Formula & Symmetry & Method & Result & experiment \\
\hline
Ag2CuAsTe4 & I-42m & r²SCAN+rVV10 & magnetic moment per atom 0.00 Bohr magnetons per atom & - \\
irarsite (AsIrS) & P2$_{1}$3 & r²SCAN+rVV10 & mass density 10.22 g cm⁻³; energy relative to competing phases 5 meV per atom; atomization energy per atom 5.29 eV per atom & AsIrS (pyrite type, Pa-3): density = 10.23 g/cm³ (298 K, X-ray density) \\
BaO$_{11}$Ta$_{2}$V$_{2}$ & R$\bar{3}$m & r²SCAN with independent particles and HSE06's gap, at long wavelengths & IPA birefringence Δn(0) in the static limit 0.016; static refractive index in the independent-particle approximation 2.00 & - \\
KPb$_{4}$Se$_{5}$ & I4/m & r2SCAN & mass density 7.12 g cm⁻³; energy relative to competing phases 39 meV per atom; atomization energy per atom 3.20 eV per atom; density of states at the Fermi level 0.57 per eV per atom & - \\